First-principles data

Sc₄Se₅S in C2/m, no. 12 | DFT-r2SCAN | formation energy: -1.9 eV/atom